r2SCAN meta-GGA predicts that BaPdSi2 (Pmmn) has an atomic volume of 23 Å³/atom.
r2SCAN meta-GGA predicts that NaLi3ZnTeO6 (C2) has an atomic volume of 10 Å³/atom.
r2SCAN meta-GGA gives Rb2Al2SnSi (P4mm) an atomic volume of 30 Å³/atom.
r2SCAN+U gives NaBaVF6 (P312) an atomic volume of 16 Å³/atom.